HSE06 on r²SCAN geometries predicts that an O atom (bonded to 2 In and 1 Ga; 3.55 Å from the defect) at an O vacancy holding one H (charge -1; as H on metal; the missing O was bonded to 4 In; nearest metals In at 2.0 Å, In at 2.1 Å, In at 2.2 Å, In at 2.8 Å and Ga at 3.3 Å) in amorphous In-Ga oxide (In:Ga = 1:2) (remark: such values missed their lab check; a learned potential made the glass; metals trap two of the electrons, and in HSE06 such forms are almost never as stable as charge +1; the sign means little, as η is near 1) has a quadrupole coupling C_Q of ¹⁷O of 3.51 MHz.
rev-vdW-DF2 gives SiH2Cl2 on W(110) (remark: some starts fell apart, so it may be short-lived) a shortest bond from adsorbate Si to surface W of 2.51 Å, a shortest bond from adsorbate H to surface W of 1.83 Å, a shortest bond from adsorbate Cl to surface W of 2.61 Å, a longest Cl-Si bond length within the adsorbate of 2.26 Å and a Si-H bond length within the adsorbate of 1.73 Å.
r²SCAN gives AlB2-type hafnium diboride in P6/mmm, #191 (cell and coordinates from the r²SCAN meta-GGA) a ballistic conductance per area (across the (0001) plane) of 0.322 ×10¹⁵ S/m², a ballistic conductance per area (across the (10-10) plane) of 0.348 ×10¹⁵ S/m², a ballistic conductance per area (across the (11-20) plane) of 0.349 ×10¹⁵ S/m² and a ballistic conductance per area (across the (10-11) plane) of 0.346 ×10¹⁵ S/m².
HSE06 ΔSCF on r²SCAN+rVV10 geometries predicts that a C atom (in C3H7Cl2Si; bonded to 2 H and 2 C) of reacted Si(nPr)Cl3 (split into C3H7Cl2Si (on O) and Cl (on Si)) on dried a-SiO2 slab with a free OH coverage of 1.4 nm⁻² and strained Si exposed at the surface (areal coverage of 0.69 per square nanometer) (remark: not checked against measurements; one small patch, and a learned potential made the glass; the surface is metastable, as it has a lower form; other products may be lower) has a core-level C 1s binding-energy shift (relative to C bonded to 2 H and 2 C in gaseous Si(nPr)Cl3) of -0.37 eV.
r²SCAN+rVV10 gives the reaction MoCl5 → MoCl4* + Cl* at a full inhibitor layer of 3-hexyne (bound by hexyne → C6H9* + ½ H2; 3.4 per nm²) on bare Co(0001) (1.47 nm² cell) (remark: not checked against measurements; from a constrained structure, not a true saddle) a transition-state energy (relative to the separated reactants) of -1.50 eV.
RPBE-D3//r²SCAN+rVV10 predicts that Pt(MeCp)Me3 adsorbed on amorphous Al2O3 with 7.2 OH per nm² (molecular adsorption, coverage 0.90 nm⁻²) (remark: not checked against measurements; one small patch, and a learned potential made the glass; the surface is metastable, as it has a lower form) has an adsorption energy (negative if bound) of -0.99 eV.
RPBE gives the fcc Cu Σ5(210)[001] symmetric tilt grain boundary with substitutional Pb (GB coverage: 1 Pb/(0.14 nm²), loading: tension along the GB normal, T: 0 K, lateral lattice: fixed, bicrystal: 30 sites, min. width: 3.6 Å, GB spacing: 12 Å) (remark: not checked against measurements; usually a few % past an instability) an ideal tensile strength (the highest normal stress) of 6.8 GPa.
r²SCAN+rVV10 predicts that a shorted ferroelectric capacitor with P4mm KNbO3(001) meeting the terminal Rh plane of RhAl(001) at both interfaces (17 cation planes thick, ending in KO, CsCl-type RhAl strained to fit the film, abrupt single-domain model, at the interface that the polarization points away from) (remark: not checked against measurements; the electrode is strained by up to 5.6%) has a distance from the film's outermost cations to the electrode's first plane of 2.49 Å, a buckling of the electrode's first plane of 0.23 Å, a Bader charge of the nearer half of the electrode of 1.73 e/nm², a mean Bader charge of the film's outermost O of -1.12 e and a greatest height of the film's O beyond its outermost cations of 0.37 Å.
HSE06 on r²SCAN geometries gives tin-doped P6₃mc GaN with 2.08% substitution on the gallium sublattice (9.2×10²⁰ dopant atoms/cm³) (regularly spaced neutral dopants, constrained to the pristine r2SCAN cell, no SO coupling) (remark: not checked against measurements) a dopant scattering potential for electrons (rms matrix element times cell volume, between states 0.61 Å⁻¹ apart and 1.21 eV from the band edge) of 170 eV Å³.
r²SCAN predicts that an isolated 2.97 nm thick (111) slab of CoSi2 (cobalt disilicide) in Fm-3m, #225 ([10-1] transport at 300 K, 29-atomic-layer slab with two Si-terminated surfaces, each cleaved 1.53 Å above the underlying Si layer, from projections onto atom-centered spheres) has a share of the ballistic conductance (layer 25 from the top, Si) of 1.0 %, a share of the ballistic conductance (layer 26 from the top, Si) of 1.1 %, a share of the ballistic conductance (layer 27 from the top, Co) of 8.6 %, a share of the ballistic conductance (layer 28 from the top, Si) of 1.4 % and a share of the ballistic conductance (layer 29 from the top, Si) of 2.0 %.
B3LYP-D4/C-PCM predicts that the fourth transition state in the aqueous cleavage of the Si-O bond of Si(OH)2F-OSi(OH)3 (a cluster model of SiO2) by water (3 further explicit waters, in pure water, associative path; at this point: Si-O breaks) has a Si-O distance (bond to the leaving group) of 2.246 Å and a magnitude of the imaginary frequency of 137 cm-1.
r²SCAN+rVV10 predicts that orthorhombic Pbca (antipolar) Hf0.5Zr0.5O2 doped with Sc at a 6.25% cation-site fraction and O-deficient through 1.56% compensating and 1.56% uncompensated O-site vacancies (unstressed, disorder represented by a single Hf15Zr15Sc2O62 quasirandom cell) has an effective coordination number of O of 3.4 and a mean bond length of O of 2.135 Å.
LAK on r²SCAN geometries gives Mg-substituted InGaZnO4 (R3m, 11.1% of the Zn sublattice, 1.4×10²¹ cm⁻³) (Ga and Zn ordered into separate layers, periodic impurities in the neutral charge state, lattice vectors from r2SCAN before doping, SOC off) (remark: the same calculation in HSE06 missed its lab check) a theoretical change in the band gap on doping (between the host-like band edges) of 0.099 eV.
LAK predicts that CuS2 (copper disulphide) in Pnnm, #58 (r²SCAN geometry, c < a < b setting) has a ballistic conductance per area (across the (111) plane) of 0.613 ×10¹⁵ S/m².
LAK on r²SCAN geometries gives a Ga atom (neighbours O at 1.82, 1.82 and 1.82 Å; nearest metal Zn at 2.97 Å; 1.83 Å from the defect) with the most spin in its sphere at an O vacancy (charge +1; the missing O was bonded to 1 Ga and 3 Zn; nearest metals Ga at 1.8 Å, Zn at 1.9 Å, Zn at 2.3 Å, Zn at 2.7 Å and Zn at 3.0 Å) in amorphous indium gallium zinc oxide with an atomic ratio of In:Ga:Zn = 1:3:6 (remark: not checked against measurements; a learned potential made the glass; the isotropic part lacks core polarization; this form is never the stable one in HSE06) an isotropic ⁶⁹Ga hyperfine coupling of 1081 MHz, a principal ⁶⁹Ga hyperfine value (smallest in size) of 1018 MHz, a principal ⁶⁹Ga hyperfine value (middle in size) of 1020 MHz and a principal ⁶⁹Ga hyperfine value (largest in size) of 1205 MHz.
RPBE//rev-vdW-DF2 predicts that the reaction SiF2CH3* → CH3* + SiF2* on Si-terminated TaSi2(10-12) (remark: not checked against measurements) has a reaction energy (each species adsorbed separately) of 0.32 eV.
ωB97M-V//ωB97X-D3(BJ) gives gaseous Mo(CO)(PMe3) (name: carbonyl(trimethylphosphine)molybdenum) (remark: a ground state's spin is unsure; spin-contaminated) a Mo 5s share of the extra electron's orbital in the relaxed anion of 64 %, a Mo 4d share of the extra electron's orbital in the relaxed anion of 8 %, a share of the extra electron's orbital in the relaxed anion that lies outside the free atoms' occupied shells of 21 % and a root-mean-square radius of the extra electron's orbital in the relaxed anion of 2.7 Å.
DD-PBE0 predicts that molecular O2 trapped interstitially in an amorphous In/Ga/Zn oxide, In:Ga:Zn = 4:2:3 (at a site beside a void where it rests at charge 0 as a triplet O2 molecule, with O bonded to Zn at 2.35 Å, and O bonded to Zn at 2.41 Å) (remark: a learned potential made the glass; not checked against measurements, and a related check on crystals missed; one site in one model) has an effective correlation energy U of 0.71 eV.
PBE0-D3(BJ) on r²SCAN+rVV10 geometries gives one He atom in amorphous SiBCN with 8% H (modelled as Si28B24N54C8H10) (at one cell's lowest site, centred 3.25 Å from the nearest atom of the undisturbed glass, closest contact He to N 3.25 Å) (remark: not checked against measurements; the glass is a bond-switching model) a solution energy (from the free gas, negative if bound) of -0.05 eV.
HSE predicts that an As_Ga center in β-gallia in C2/m, #12 (energetically preferred configuration in each charge state) (remark: not checked against measurements) has a change in formation energy at a hydrostatic volume change of -1.5% (charge 0) of 154 meV, a change in formation energy at a hydrostatic volume change of +1.5% (charge 0) of -154 meV, a change in formation energy at -2% biaxial strain in the (001) plane (charge 0) of 289 meV, a change in formation energy at +2% biaxial strain in the (001) plane (charge 0) of -305 meV, a change in formation energy at -1% strain under uniaxial stress along [100] (charge 0) of 46 meV and a change in formation energy at +1% strain under uniaxial stress along [100] (charge 0) of -45 meV.
HISS predicts that Si DB with Si_2O backbonding near the interface of Al2O3/SiO2/Si(001) (interface 1 (SiO2 on the upper Si(001) face), 0.6 Å into the Si) (remark: one site in one model; the same calculation in HSE06 failed its lab check) has a transition level above valence band of Si (+1/0) of 0.32 eV.
DD-PBE0 gives a substitutional nitrogen impurity (N_O) in amorphous In-Ga-Zn-O of composition In:Ga:Zn = 4:1:1 (remark: a learned potential made the glass; not checked against measurements, and a related check on crystals missed; only 7 of 14 sites gave a value; the sites that gave a value needn't be typical) a standard deviation over sites of the reaction energy of filling the O vacancy (from ½N2, charge 0 when empty and -1 when filled, Fermi level at the conduction band minimum) of 0.45 eV.
HSE predicts that an O vacancy in a stack of amorphous Al2O3 between W(110) electrodes with 6.2 more O per nm² (3.8 Å from the electrode's outer plane at interface 1, in the amorphous Al2O3, at a site bonded to 3 Al, 8.8×10¹³ per cm²) (remark: one site in one model; only metastable here; unstable Bader basins) has a number of Bader electrons that the electrode gains from the defect of 0.81.
HSE predicts that an O vacancy with added F near the interface of orthorhombic Hf0.5Zr0.5O2(100) on amorphous SiO2 (orthorhombic Hf0.5Zr0.5O2 side, distance to interface 1 = 0.3 Å) (remark: one site in one model; this method missed its lab check) has an isotropic Zr-91 hyperfine coupling of the atom with the most spin (charge state 0) of 130.5 MHz.